Relaxed structures from a DFT study of these cases, among others:
- the reaction 1/2 Cl2(g) → Cl(surface) on monolayer MoS2, after adsorbing 2.9 Cl per nm²
- the reaction Cl(g) → Cl(surface) on monolayer MoS2, after adsorbing 2.9 Cl per nm²
- the reaction HCl(g) → Cl(surface) + 1/2 H2(g) on monolayer MoS2, after adsorbing 2.9 Cl per nm²
- the removal of one surface atom as SCl2(g) on monolayer MoS2, after adsorbing 2.9 Cl per nm²
- the removal of one surface atom as S(g) on monolayer MoS2
- the reaction 1/2 Cl2(g) → Cl(surface) on monolayer MoS2, after adsorbing 8.6 Cl per nm²
- the reaction Cl(g) → Cl(surface) on monolayer MoS2, after adsorbing 8.6 Cl per nm²
- the reaction HCl(g) → Cl(surface) + 1/2 H2(g) on monolayer MoS2, after adsorbing 8.6 Cl per nm²

They can include metastable forms and reference structures, such as a clean host or a free molecule. Learned potentials proposed many of the starting structures, and made any amorphous part.

The starting surface (16 Mo and 32 S atoms), relaxed in r2SCAN+rVV10 with the first 16 atoms held:
48
Lattice="12.6927 0 0 -6.3464 10.9922 0 0 0 23" pbc="T T F"
S 1.587 0.916 2
S 4.761 0.918 2.008
S 7.933 0.918 2.01
S 11.105 0.917 2.008
S -0.001 3.667 2.007
S 3.173 3.667 2.008
S 6.347 3.666 2.01
S 9.519 3.666 2.01
S -1.586 6.415 2.01
S 1.587 6.414 2.009
S 4.76 6.414 2.01
S 7.933 6.414 2.01
S -3.172 9.161 2.008
S 0.001 9.162 2.009
S 3.172 9.161 2.009
S 6.346 9.16 2.008
Mo 0 1.833 3.56
Mo 3.173 1.833 3.56
Mo 6.347 1.835 3.564
Mo 9.52 1.834 3.564
Mo -1.587 4.581 3.564
Mo 1.586 4.582 3.564
Mo 4.759 4.581 3.564
Mo 7.933 4.582 3.566
Mo -3.173 7.33 3.565
Mo 0 7.33 3.564
Mo 3.173 7.33 3.565
Mo 6.347 7.33 3.565
Mo -4.76 10.078 3.56
Mo -1.586 10.078 3.564
Mo 1.587 10.077 3.565
Mo 4.76 10.077 3.564
S 1.587 0.917 5.114
S 4.759 0.919 5.118
S 7.933 0.918 5.119
S 11.108 0.918 5.118
S 0 3.664 5.118
S 3.173 3.664 5.118
S 6.345 3.666 5.121
S 9.52 3.666 5.121
S -1.586 6.413 5.119
S 1.586 6.413 5.12
S 4.76 6.413 5.119
S 7.933 6.414 5.121
S -3.175 9.163 5.119
S 0 9.162 5.12
S 3.173 9.162 5.12
S 6.348 9.164 5.118

The surface at one coverage (4 Cl, 16 Mo and 32 S atoms, net moment 4 μB), relaxed in r2SCAN+rVV10 with the first 16 atoms held:
52
Lattice="12.6927 0 0 -6.3464 10.9922 0 0 0 23" pbc="T T F"
S 1.587 0.916 2
S 4.761 0.918 2.008
S 7.933 0.918 2.01
S 11.105 0.917 2.008
S -0.001 3.667 2.007
S 3.173 3.667 2.008
S 6.347 3.666 2.01
S 9.519 3.666 2.01
S -1.586 6.415 2.01
S 1.587 6.414 2.009
S 4.76 6.414 2.01
S 7.933 6.414 2.01
S -3.172 9.161 2.008
S 0.001 9.162 2.009
S 3.172 9.161 2.009
S 6.346 9.16 2.008
Mo 9.502 1.849 3.508
Mo 0.017 1.854 3.525
Mo 6.372 7.328 3.53
Mo -4.737 10.055 3.535
Mo 3.175 1.831 3.563
Mo 6.343 1.832 3.565
Mo -1.587 4.574 3.566
Mo 1.584 4.577 3.568
Mo 4.759 4.577 3.561
Mo 7.937 4.574 3.569
Mo -3.169 7.326 3.564
Mo -0.006 7.321 3.562
Mo 3.145 7.343 3.573
Mo -1.587 10.078 3.561
Mo 1.576 10.055 3.558
S 11.1 0.639 4.803
S 1.575 0.902 5.091
S 4.76 0.915 5.124
S 7.951 0.922 5.09
S -0.009 3.643 5.119
S 9.53 3.634 5.113
S 3.174 3.663 5.122
S 6.344 3.664 5.123
S -1.589 6.406 5.125
S 1.571 6.399 5.125
S 4.772 6.414 5.077
S 7.939 6.4 5.107
S -0.021 9.149 5.105
S -3.158 9.159 5.11
S 3.099 9.144 5.192
Cl 6.449 9.097 5.204
S 10.992 0.781 6.881
Mo 3.486 9.878 7.518
Cl 4.598 7.966 7.942
Cl 1.292 9.97 8.011
Cl 4.036 10.71 9.616

A gas (2 Cl and 1 S atoms), relaxed in r2SCAN+rVV10:
3
pbc="F F F"
S -0.006 -0.262 -0.784
Cl 1.594 0.136 0.378
Cl -1.588 0.126 0.406

The surface at one coverage (12 Cl, 16 Mo and 32 S atoms, net moment 4 μB), relaxed in r2SCAN+rVV10 with the first 16 atoms held:
60
Lattice="12.6927 0 0 -6.3464 10.9922 0 0 0 23" pbc="T T F"
S 1.587 0.916 2
S 4.761 0.918 2.008
S 7.933 0.918 2.01
S 11.105 0.917 2.008
S -0.001 3.667 2.007
S 3.173 3.667 2.008
S 6.347 3.666 2.01
S 9.519 3.666 2.01
S -1.586 6.415 2.01
S 1.587 6.414 2.009
S 4.76 6.414 2.01
S 7.933 6.414 2.01
S -3.172 9.161 2.008
S 0.001 9.162 2.009
S 3.172 9.161 2.009
S 6.346 9.16 2.008
Mo 3.17 1.768 3.523
Mo -0.054 1.857 3.487
Mo 9.514 1.864 3.543
Mo 4.82 4.618 3.524
Mo 6.344 7.265 3.529
Mo -0.005 7.36 3.543
Mo 3.118 7.353 3.493
Mo -4.7 10.115 3.52
Mo 6.326 1.85 3.571
Mo -1.626 4.58 3.553
Mo 7.937 4.58 3.567
Mo -3.194 7.346 3.571
Mo -1.583 10.076 3.565
Mo 1.548 10.076 3.554
S 2.585 4.009 3.974
S 5.758 9.507 3.974
S 4.728 0.941 5.114
S 7.926 0.927 5.101
S 1.537 0.952 5.085
S -0.021 3.725 5.134
S 6.313 3.682 5.123
S 9.498 3.68 5.115
S -1.593 6.423 5.101
S 4.711 6.447 5.091
S 7.904 6.437 5.117
S -3.207 9.18 5.121
S -0.023 9.176 5.114
S 3.152 9.222 5.136
Cl 11.09 1.027 5.179
Cl 1.569 6.522 5.181
Cl 2.855 3.826 6.865
Cl 6.026 9.324 6.866
S -0.701 3.481 7.024
S 2.472 8.977 7.026
Cl 10.47 0.462 8.432
Cl 0.952 5.954 8.434
Cl 1.49 1.401 8.499
Cl 4.664 6.901 8.505
Mo 1.196 3.665 8.618
Mo 4.367 9.165 8.62
Cl -0.516 3.468 10.122
Cl 2.655 8.97 10.123
Cl 2.801 3.946 10.22
Cl 5.972 9.45 10.222

The surface at one coverage (12 Cl, 16 Mo and 32 S atoms, net moment 4 μB), relaxed in r2SCAN+rVV10 with the first 16 atoms held:
60
Lattice="12.6927 0 0 -6.3464 10.9922 0 0 0 23" pbc="T T F"
S 1.587 0.916 2
S 4.761 0.918 2.008
S 7.933 0.918 2.01
S 11.105 0.917 2.008
S -0.001 3.667 2.007
S 3.173 3.667 2.008
S 6.347 3.666 2.01
S 9.519 3.666 2.01
S -1.586 6.415 2.01
S 1.587 6.414 2.009
S 4.76 6.414 2.01
S 7.933 6.414 2.01
S -3.172 9.161 2.008
S 0.001 9.162 2.009
S 3.172 9.161 2.009
S 6.346 9.16 2.008
Mo 3.189 1.808 3.511
Mo -0.054 1.858 3.487
Mo 9.515 1.857 3.529
Mo 4.795 4.599 3.527
Mo 3.15 7.345 3.512
Mo 6.35 7.296 3.525
Mo -0.007 7.353 3.532
Mo -4.729 10.08 3.513
Mo 6.338 1.84 3.563
Mo -1.63 4.574 3.553
Mo 7.936 4.578 3.57
Mo -3.182 7.336 3.563
Mo -1.584 10.076 3.569
Mo 1.546 10.069 3.556
S 3 3.769 4.831
S 6.177 9.262 4.839
S 1.567 0.936 5.054
S 4.742 0.93 5.108
S 7.931 0.926 5.093
Cl 11.087 0.936 5.103
S 6.332 3.674 5.116
S 9.501 3.654 5.111
S -1.59 6.423 5.094
Cl 1.57 6.43 5.104
S 4.742 6.428 5.082
S 7.918 6.422 5.111
S -0.016 9.15 5.11
S -3.192 9.172 5.111
S -0.03 3.704 5.165
S 3.154 9.195 5.166
Cl 3.369 3.537 6.854
Cl 6.567 9.041 6.859
S -0.62 3.084 7.044
S 2.562 8.572 7.043
Cl 10.074 0.471 8.041
Cl 0.558 5.968 8.047
Cl 9.487 5.16 8.087
Cl -0.038 10.64 8.089
Mo -1.136 4.666 8.734
Mo 2.038 10.158 8.734
Cl -0.879 2.81 9.993
Cl 2.304 8.307 9.997
Cl 8.26 0.435 10.661
Cl -1.25 5.924 10.667

A gas (1 Cl and 1 S atoms, net moment 1 μB), relaxed in r2SCAN+rVV10:
2
pbc="F F F"
S 0 0.008 -0.987
Cl 0 -0.008 0.987

The surface at one coverage (16 Cl, 16 Mo and 32 S atoms, net moment 2 μB), relaxed in r2SCAN+rVV10 with the first 16 atoms held:
64
Lattice="12.6927 0 0 -6.3464 10.9922 0 0 0 23" pbc="T T F"
S 1.587 0.916 2
S 4.761 0.918 2.008
S 7.933 0.918 2.01
S 11.105 0.917 2.008
S -0.001 3.667 2.007
S 3.173 3.667 2.008
S 6.347 3.666 2.01
S 9.519 3.666 2.01
S -1.586 6.415 2.01
S 1.587 6.414 2.009
S 4.76 6.414 2.01
S 7.933 6.414 2.01
S -3.172 9.161 2.008
S 0.001 9.162 2.009
S 3.172 9.161 2.009
S 6.346 9.16 2.008
Mo -0.172 1.933 3.42
Mo 9.478 1.849 3.54
Mo 3.275 1.886 3.493
Mo 4.745 4.618 3.54
Mo 0.001 7.341 3.531
Mo 3.147 7.321 3.513
Mo 6.345 7.28 3.527
Mo -4.719 10.006 3.506
Mo 1.557 10.076 3.547
Mo 6.339 1.796 3.566
Mo -1.621 4.599 3.55
Mo 7.957 4.606 3.568
Mo -3.169 7.342 3.57
Mo -1.589 10.073 3.583
S 6.167 9.244 4.835
S 1.558 0.978 4.856
S 6.335 3.674 5.037
S 4.757 0.906 5.124
S 7.931 0.911 5.113
Cl 11.089 0.953 5.11
Cl 3.188 3.657 5.143
S 9.511 3.678 5.09
S -1.585 6.424 5.103
Cl 1.568 6.375 5.087
S 4.742 6.443 5.088
S 7.93 6.433 5.121
S 0.006 9.148 5.119
S -3.188 9.161 5.132
S -0.038 3.73 5.187
S 3.176 9.178 5.156
Cl 1.558 1.171 6.884
Cl 6.485 8.974 6.851
S -0.965 3.344 6.982
S 2.626 8.513 7.014
S 5.967 3.786 7.088
Cl 9.803 0.689 7.836
Cl 7.756 3.609 7.98
Cl 2.043 4.731 8.007
Cl 0.399 10.809 8.35
Cl -0.867 6.323 8.502
Mo -0.003 4.253 9.001
Mo 2.486 10.037 9.049
Cl 0.881 2.107 9.503
Cl 1.74 7.978 9.65
Cl 10.632 3.452 9.789
Cl 4.627 9.486 9.756
Cl 8.469 0.03 11.056
Cl 0.646 5.01 11.069
